Simulation summary

We ran LAK with a full core hole on r2SCAN geometries on an O atom (neighbours Ga at 1.82 Å (which has 4 O), Zn at 1.89 Å (3 O), Ga at 1.91 Å (4 O); 2.81 Å from the defect) at an O vacancy (charge 0; the missing O was bonded to 2 Ga and 1 Zn; nearest metals Zn at 1.4 Å, Ga at 1.7 Å, Ga at 3.0 Å, Ga at 3.1 Å and Ga at 3.4 Å) in amorphous Ga-Zn oxide (Ga:Zn = 1:1) (1 eV broadening, energy scale calibrated to ZnO's measured peak) (remark: not checked against measurements; a learned potential made the glass) and found that its O K-edge absorption cross section at the 1st of 4 peaks is 0.78 Mb, its O K-edge absorption cross section at the 2nd of 4 peaks is 0.91 Mb, its O K-edge absorption cross section at the 3rd of 4 peaks is 1.00 Mb and its O K-edge absorption cross section at the 4th of 4 peaks is 0.37 Mb.
When an O atom (neighbours Zn at 1.85 Å (which has 3 O), Ga at 1.87 Å (4 O), Ga at 1.91 Å (4 O); 1.99 Å from the defect) at an O vacancy (charge +2; the missing O was bonded to 1 Ga and 2 Zn; nearest metals Zn at 1.8 Å, Ga at 1.9 Å, Zn at 2.2 Å, Ga at 3.1 Å and Zn at 3.4 Å) in amorphous Ga-Zn oxide (Ga:Zn = 1:2) (1 eV broadening, energy scale calibrated to ZnO's measured peak) is calculated with LAK with a full core hole on r2SCAN geometries (remark: not checked against measurements; a learned potential made the glass; includes a lasting rearrangement of the glass), the O K-edge absorption cross section at the 1st of 2 peaks is 0.84 Mb and the O K-edge absorption cross section at the 2nd of 2 peaks is 1.00 Mb.
When an O atom (neighbours Zn at 1.94 Å (which has 4 O), Zn at 2.00 Å (5 O), Zn at 2.04 Å (4 O), Zn at 2.17 Å (5 O)) in amorphous In-Ga-Zn oxide (In:Ga:Zn = 2:1:3) (defect-free, quenched sample 7, 1 eV broadening, energy scale calibrated to ZnO's measured peak) is calculated with r2SCAN with half a core hole (remark: not checked against measurements; a learned potential made the glass), the O K-edge absorption cross section at the 1st of 4 peaks is 1.18 Mb, the O K-edge absorption cross section at the 2nd of 4 peaks is 0.59 Mb, the O K-edge absorption cross section at the 3rd of 4 peaks is 0.48 Mb and the O K-edge absorption cross section at the 4th of 4 peaks is 0.46 Mb.
When an O atom (of a hydroxyl; neighbours In at 2.06 Å (which has 6 O), In at 2.42 Å (5 O); H at 0.983 Å; 0.98 Å from the defect) at interstitial H (charge +1; as a hydroxyl; nearest metals Ga at 2.4 Å, In at 2.6 Å, Zn at 2.9 Å, In at 3.1 Å and In at 3.2 Å) in amorphous indium gallium zinc oxide with an atomic ratio of In:Ga:Zn = 5:1:6 (broadening width 1 eV, energies corrected to reproduce the experimental peak in ZnO) is calculated with r2SCAN with a full core hole (remark: not checked against measurements; a learned potential made the glass), the O K-edge absorption cross section at the 1st of 3 peaks is 0.64 Mb, the O K-edge absorption cross section at the 2nd of 3 peaks is 1.12 Mb and the O K-edge absorption cross section at the 3rd of 3 peaks is 0.32 Mb.
We ran LAK with a full core hole on r2SCAN geometries on the mean spectrum of 8 random O atoms in amorphous indium gallium zinc oxide with an atomic ratio of In:Ga:Zn = 2:1:1 (non-defective cell, melt-quench realization 5, spectrum broadened by 1 eV, photon energies calibrated using the experimental ZnO peak) (remark: not checked against measurements; a learned potential made the glass) and found that its absorption cross-section at the only O K-edge peak is 0.97 Mb.
When an O atom (neighbours In at 2.05 Å (which has 5 O), In at 2.14 Å (6 O), In at 2.20 Å (6 O)) in amorphous In-Zn oxide (In:Zn = 5:1) (defect-free, quenched sample 5, 1 eV broadening, energy scale calibrated to ZnO's measured peak) is calculated with r2SCAN with a full core hole (remark: not checked against measurements; a learned potential made the glass), the O K-edge absorption cross section at the 1st of 3 peaks is 0.88 Mb, the O K-edge absorption cross section at the 2nd of 3 peaks is 0.77 Mb and the O K-edge absorption cross section at the 3rd of 3 peaks is 0.59 Mb.
When an O atom (neighbours In at 2.10 Å (which has 5 O), In at 2.14 Å (6 O), In at 2.19 Å (6 O), In at 2.23 Å (6 O)) in amorphous indium gallium zinc oxide with an atomic ratio of In:Ga:Zn = 1:2:1 (non-defective cell, melt-quench realization 5, spectrum broadened by 1 eV, photon energies calibrated using the experimental ZnO peak) is calculated with r2SCAN with a full core hole (remark: not checked against measurements; a learned potential made the glass), the O K-edge absorption cross section at the 1st of 3 peaks is 1.33 Mb, the O K-edge absorption cross section at the 2nd of 3 peaks is 0.58 Mb and the O K-edge absorption cross section at the 3rd of 3 peaks is 0.82 Mb.
We ran r2SCAN with half a core hole on an O atom (neighbours Zn at 1.95 Å (which has 4 O), Zn at 1.97 Å (4 O), Zn at 2.00 Å (4 O), Zn at 2.14 Å (4 O)) in a-GaZnO (Ga:Zn = 1:5) (non-defective cell, melt-quench realization 5, spectrum broadened by 1 eV, photon energies calibrated using the experimental ZnO peak) (remark: not checked against measurements; a learned potential made the glass) and found that its O K-edge absorption cross section at the 1st of 4 peaks is 0.99 Mb, its O K-edge absorption cross section at the 2nd of 4 peaks is 1.05 Mb, its O K-edge absorption cross section at the 3rd of 4 peaks is 0.73 Mb and its O K-edge absorption cross section at the 4th of 4 peaks is 0.74 Mb.
When an O atom (neighbours Ga at 1.85 Å (which has 4 O), Zn at 1.93 Å (5 O), Zn at 1.93 Å (4 O)) in amorphous indium gallium zinc oxide with an atomic ratio of In:Ga:Zn = 1:1:4 (non-defective cell, melt-quench realization 5, spectrum broadened by 1 eV, photon energies calibrated using the experimental ZnO peak) is calculated with LAK with a full core hole on r2SCAN geometries (remark: not checked against measurements; a learned potential made the glass), the O K-edge absorption cross section at the 1st of 3 peaks is 1.09 Mb, the O K-edge absorption cross section at the 2nd of 3 peaks is 0.50 Mb and the O K-edge absorption cross section at the 3rd of 3 peaks is 0.37 Mb.
When an O atom (neighbours Zn at 1.97 Å (which has 4 O), Zn at 2.03 Å (4 O), In at 2.05 Å (4 O), Zn at 2.05 Å (4 O)) in a-InZnO (In:Zn = 1:2) (non-defective cell, melt-quench realization 5, spectrum broadened by 1 eV, photon energies calibrated using the experimental ZnO peak) is calculated with LAK with a full core hole on r2SCAN geometries (remark: not checked against measurements; a learned potential made the glass), the O K-edge absorption cross section at the 1st of 3 peaks is 0.96 Mb, the O K-edge absorption cross section at the 2nd of 3 peaks is 0.78 Mb and the O K-edge absorption cross section at the 3rd of 3 peaks is 0.65 Mb.
When an O atom (neighbours Ga at 1.84 Å (which has 4 O), Zn at 1.87 Å (3 O), Zn at 1.91 Å (4 O); 3.33 Å from the defect) at an O vacancy (charge 0; the missing O was bonded to 2 In and 1 Zn; nearest metals In at 1.9 Å, Zn at 2.3 Å, Zn at 2.6 Å, In at 2.7 Å and Zn at 3.2 Å) in amorphous indium gallium zinc oxide with an atomic ratio of In:Ga:Zn = 2:1:2 (broadening width 1 eV, energies corrected to reproduce the experimental peak in ZnO) is calculated with r2SCAN with half a core hole (remark: not checked against measurements; a learned potential made the glass; it may ionize in a larger cell), the O K-edge absorption cross section at the 1st of 6 peaks is 0.78 Mb, the O K-edge absorption cross section at the 2nd of 6 peaks is 0.89 Mb, the O K-edge absorption cross section at the 3rd of 6 peaks is 1.04 Mb, the O K-edge absorption cross section at the 4th of 6 peaks is 0.80 Mb, the O K-edge absorption cross section at the 5th of 6 peaks is 0.57 Mb and the O K-edge absorption cross section at the 6th of 6 peaks is 0.45 Mb.
When an O atom (neighbours Ga at 1.95 Å (which has 5 O), Ga at 2.05 Å (5 O), In at 2.19 Å (5 O), In at 2.29 Å (6 O)) in amorphous In-Ga-Zn oxide (In:Ga:Zn = 2:2:1) (defect-free, quenched sample 7, 1 eV broadening, energy scale calibrated to ZnO's measured peak) is calculated with LAK with a full core hole on r2SCAN geometries (remark: not checked against measurements; a learned potential made the glass), the O K-edge absorption cross section at the 1st of 3 peaks is 1.23 Mb, the O K-edge absorption cross section at the 2nd of 3 peaks is 0.68 Mb and the O K-edge absorption cross section at the 3rd of 3 peaks is 0.59 Mb.
When an O atom (neighbours Ga at 1.96 Å (which has 4 O), Ga at 1.98 Å (4 O), Zn at 1.98 Å (4 O), Zn at 2.24 Å (4 O); 2.81 Å from the defect) at an O vacancy (charge +2; the missing O was bonded to 2 Ga and 2 Zn; nearest metals Zn at 2.1 Å, Ga at 2.5 Å, Zn at 2.5 Å, Ga at 3.3 Å and Ga at 3.3 Å) in amorphous indium gallium zinc oxide with an atomic ratio of In:Ga:Zn = 1:3:6 (broadening width 1 eV, energies corrected to reproduce the experimental peak in ZnO) is calculated with r2SCAN with half a core hole (remark: not checked against measurements; a learned potential made the glass; includes a lasting rearrangement of the glass), the O K-edge absorption cross section at the 1st of 3 peaks is 1.11 Mb, the O K-edge absorption cross section at the 2nd of 3 peaks is 1.42 Mb and the O K-edge absorption cross section at the 3rd of 3 peaks is 0.56 Mb.
We ran LAK with a full core hole on r2SCAN geometries on an O atom (neighbours Zn at 1.93 Å (which has 4 O), Zn at 1.93 Å (4 O), In at 2.02 Å (4 O)) in amorphous In-Zn oxide (In:Zn = 1:3) (defect-free, quenched sample 6, 1 eV broadening, energy scale calibrated to ZnO's measured peak) (remark: not checked against measurements; a learned potential made the glass) and found that its absorption cross-section at the only O K-edge peak is 1.01 Mb.
We ran r2SCAN with half a core hole on an O atom (neighbours Ga at 1.91 Å (which has 5 O), In at 2.07 Å (5 O), In at 2.17 Å (5 O); 2.17 Å from the defect) at an O vacancy (charge 0; the missing O was bonded to 3 In and 1 Ga; nearest metals In at 1.8 Å, In at 2.0 Å, Ga at 2.1 Å, In at 2.7 Å and Ga at 3.7 Å) in a-InGaO (In:Ga = 3:1) (broadening width 1 eV, energies corrected to reproduce the experimental peak in ZnO) (remark: not checked against measurements; a learned potential made the glass; it may ionize in a larger cell) and found that its O K-edge absorption cross section at the 1st of 2 peaks is 0.86 Mb and its O K-edge absorption cross section at the 2nd of 2 peaks is 0.87 Mb.
When an O atom (neighbours Ga at 1.90 Å (which has 5 O), Ga at 1.98 Å (6 O), In at 2.25 Å (6 O), In at 2.29 Å (6 O)) in a-InGaO (In:Ga = 2:1) (non-defective cell, melt-quench realization 2, spectrum broadened by 1 eV, photon energies calibrated using the experimental ZnO peak) is calculated with LAK with a full core hole on r2SCAN geometries (remark: not checked against measurements; a learned potential made the glass), the O K-edge absorption cross section at the 1st of 2 peaks is 1.22 Mb and the O K-edge absorption cross section at the 2nd of 2 peaks is 0.81 Mb.
When an O atom (neighbours Ga at 1.80 Å (which has 4 O), Ga at 1.94 Å (4 O), Zn at 1.97 Å (5 O)) in amorphous indium gallium zinc oxide with an atomic ratio of In:Ga:Zn = 1:4:1 (non-defective cell, melt-quench realization 2, spectrum broadened by 1 eV, photon energies calibrated using the experimental ZnO peak) is calculated with r2SCAN with a full core hole (remark: not checked against measurements; a learned potential made the glass), the O K-edge absorption cross section at the 1st of 4 peaks is 1.03 Mb, the O K-edge absorption cross section at the 2nd of 4 peaks is 0.76 Mb, the O K-edge absorption cross section at the 3rd of 4 peaks is 0.89 Mb and the O K-edge absorption cross section at the 4th of 4 peaks is 0.41 Mb.
We ran r2SCAN with a full core hole on an O atom (neighbours Zn at 1.95 Å (which has 4 O), Zn at 2.07 Å (4 O), In at 2.18 Å (5 O), In at 2.22 Å (5 O)) in amorphous indium gallium zinc oxide with an atomic ratio of In:Ga:Zn = 3:1:2 (non-defective cell, melt-quench realization 6, spectrum broadened by 1 eV, photon energies calibrated using the experimental ZnO peak) (remark: not checked against measurements; a learned potential made the glass) and found that its O K-edge absorption cross section at the 1st of 3 peaks is 0.91 Mb, its O K-edge absorption cross section at the 2nd of 3 peaks is 0.76 Mb and its O K-edge absorption cross section at the 3rd of 3 peaks is 0.41 Mb.
We ran r2SCAN with a full core hole on an O atom (neighbours Ga at 1.85 Å (which has 5 O), Ga at 1.87 Å (4 O), Ga at 2.02 Å (5 O); 1.45 Å from the defect) at an O vacancy (charge +2; the missing O was bonded to 3 Ga; nearest metals Ga at 1.8 Å, Ga at 2.0 Å, Ga at 2.4 Å, Ga at 3.2 Å and Ga at 3.2 Å) in a-GaZnO (Ga:Zn = 5:1) (broadening width 1 eV, energies corrected to reproduce the experimental peak in ZnO) (remark: not checked against measurements; a learned potential made the glass) and found that its O K-edge absorption cross section at the 1st of 4 peaks is 1.18 Mb, its O K-edge absorption cross section at the 2nd of 4 peaks is 0.83 Mb, its O K-edge absorption cross section at the 3rd of 4 peaks is 0.62 Mb and its O K-edge absorption cross section at the 4th of 4 peaks is 0.43 Mb.
When an O atom (of a hydroxyl; neighbours Ga at 1.85 Å (which has 4 O), In at 2.15 Å (6 O); H at 0.974 Å; 0.97 Å from the defect) at interstitial H (charge +1; as a hydroxyl; nearest metals Ga at 2.4 Å, In at 2.6 Å, In at 2.7 Å, In at 3.0 Å and Ga at 3.1 Å) in a-InGaO (In:Ga = 1:2) (broadening width 1 eV, energies corrected to reproduce the experimental peak in ZnO) is calculated with r2SCAN with a full core hole (remark: not checked against measurements; a learned potential made the glass), the absorption cross-section at the only O K-edge peak is 1.33 Mb.
We ran LAK with a full core hole on r2SCAN geometries on an O atom (neighbours Zn at 2.00 Å (which has 4 O), In at 2.07 Å (6 O), In at 2.15 Å (6 O), Zn at 2.16 Å (5 O)) in a-InZnO (In:Zn = 2:1) (non-defective cell, melt-quench realization 8, spectrum broadened by 1 eV, photon energies calibrated using the experimental ZnO peak) (remark: not checked against measurements; a learned potential made the glass) and found that its O K-edge absorption cross section at the 1st of 3 peaks is 0.74 Mb, its O K-edge absorption cross section at the 2nd of 3 peaks is 0.91 Mb and its O K-edge absorption cross section at the 3rd of 3 peaks is 0.32 Mb.
When an O atom (neighbours Zn at 1.90 Å (which has 4 O), Ga at 1.92 Å (4 O), Zn at 2.02 Å (4 O), Zn at 2.04 Å (4 O)) in low-density amorphous InGaZnO₄ (5.24 g/cm³) (non-defective cell, melt-quench realization 7, spectrum broadened by 1 eV, photon energies calibrated using the experimental ZnO peak) is calculated with r2SCAN with half a core hole (remark: not checked against measurements; a learned potential made the glass), the absorption cross-section at the only O K-edge peak is 1.39 Mb.
We ran LAK with a full core hole on r2SCAN geometries on an O atom (neighbours Ga at 1.88 Å (which has 6 O), Ga at 1.92 Å (5 O), Zn at 1.94 Å (4 O), Zn at 2.37 Å (5 O)) in amorphous In-Ga-Zn oxide (In:Ga:Zn = 3:2:1) (defect-free, quenched sample 6, 1 eV broadening, energy scale calibrated to ZnO's measured peak) (remark: not checked against measurements; a learned potential made the glass) and found that its O K-edge absorption cross section at the 1st of 2 peaks is 1.36 Mb and its O K-edge absorption cross section at the 2nd of 2 peaks is 0.63 Mb.
When an O atom (neighbours In at 2.07 Å (which has 5 O), In at 2.14 Å (5 O), In at 2.16 Å (6 O)) in In₂O₃ with an amorphous structure (non-defective cell, melt-quench realization 7, spectrum broadened by 1 eV, photon energies calibrated using the experimental ZnO peak) is calculated with r2SCAN with half a core hole (remark: not checked against measurements; a learned potential made the glass), the O K-edge absorption cross section at the 1st of 2 peaks is 1.22 Mb and the O K-edge absorption cross section at the 2nd of 2 peaks is 0.54 Mb.